Computed values

[PBE+D3(BJ)] GaTe, two-dimensional crystal, bilayer, one layer rotated by 180°, Te directly above Te: calculated E_g^dir = 1.500 eV
[LDA (VWN)] Sb2SeTe2, two-dimensional crystal, untwisted bilayer, Se over deeper-lying Te: calculated E_g^dir = 0.379 eV
[LDA (VWN)] ZrS2, two-dimensional crystal, bilayer, 0° twist, S over deeper-lying S: calculated E_g^dir = 1.528 eV
[PBE0@PBE] ordered In0.5Ga0.5Se0.5Te0.5, two-dimensional crystal: calculated E_g^dir = 1.745 eV
[optB88-vdW] PbBr2, sheet, two layers, parallel, Br over Pb: calculated E_g^dir = 2.812 eV
[HSE06 hybrid DFT] PtSSe, two-dimensional crystal, bilayer, parallel stacking, S over Se: calculated E_g^dir = 1.609 eV
[HSE06 hybrid DFT] MoSTe, two-dimensional crystal, bilayer, 0° twist, Te at the hollow site: calculated E_g^dir = 0.846 eV
[HSE03] BiSbSeTe2, two-dimensional crystal, bilayer, one layer rotated by 180°, Te directly above Se: calculated E_g^dir = 0.795 eV
[HSE06@PBE] PtS2, two-dimensional crystal, bilayer, 0° twist, S over deeper-lying S: calculated E_g^dir = 1.889 eV
[HSE06@PBE] MoSe2, two-dimensional crystal, 180°-twisted bilayer with Se in the hollow position: calculated E_g^dir = 2.026 eV
[HSE06 hybrid DFT] HgGeSe2, two-dimensional crystal, bilayer, one layer rotated by 180°, Se directly above Se (remark: doubtful: the smearing may have much effect on the result): calculated E_g^dir = 0.319 eV
[HSEsol] PbI2, two-dimensional crystal, 180°-twisted bilayer with I directly above non-interfacial I: calculated E_g^dir = 3.144 eV
[DFT-LDA] PtSe2, two-dimensional crystal, 180°-twisted bilayer with Se directly above non-interfacial Se: calculated E_g^dir = 1.052 eV
[DFT (PBE)] GaSe, two-dimensional crystal, 180°-twisted bilayer with Se in the hollow position: calculated E_g^dir = 1.506 eV
[HSE06@PBE] MoTe2, sheet, two layers, turned 180°, Te over Mo (remark: doubtful: the step to a band edge, which was taken from another method's bands, may not hold here): calculated E_g^dir = 1.666 eV
[PBE+D3(BJ)] Sb2Se2Te, two-dimensional crystal, bilayer, one layer rotated by 180°, Se directly above Se: calculated E_g^dir = 0.792 eV
[HSE06@PBE] Ga2SeS, sheet, two layers, turned 180°, S over a hollow: calculated E_g^dir = 2.518 eV
[LDA (VWN)] WSe2, two-dimensional crystal, 2L, parallel orientation, Se eclipsing Se: calculated E_g^dir = 1.652 eV
[DFT-LDA] PtO2, two-dimensional crystal, 180°-twisted bilayer with O directly above non-interfacial O: calculated E_g^dir = 2.140 eV
[HSE06@PBE] Bi2Te3, two-dimensional crystal, bilayer, one layer rotated by 180°, Te directly above Bi: calculated E_g^dir = 0.969 eV
[HSE06@PBE] InS, two-dimensional crystal, bilayer, one layer rotated by 180°, S directly above In: calculated E_g^dir = 2.158 eV
[DFT (PBEsol)] InSe, two-dimensional crystal, 180°-twisted bilayer with Se in the hollow position: calculated E_g^dir = 1.014 eV
[HSE06@PBE] WSSe, sheet: calculated E_g^dir = 2.354 eV
[DFT-LDA] HgPbTe2, two-dimensional crystal, bilayer, parallel stacking, Te over Hg: calculated E_g^dir = 0.434 eV